DFT results

antifluorite Na2Se in Fm-3m (on the r2SCAN+rVV10 structure) was studied in an optimally tuned hybrid with spin-orbit coupling, where its calculated band gap equals 4.4 eV.
Within HSE06+D3, beryllonite (NaBePO₄) is found to have a calculated band gap of 7.9 eV.
1T-PtS₂ (geometry: r2SCAN-rVV10) was studied in G0W0@HSE06, where its calculated band gap equals 1.3 eV. Experiment gives it a band gap of 0.95 eV (layer-type structure).
Within DD-r²SCANH with spin-orbit coupling, cadmoselite (CdSe) (geometry: r2SCAN-rVV10) is found to have a calculated band gap of 1.8 eV. As measured, CdSe (P63mc) has a band gap of 1.74 eV (hexagonal).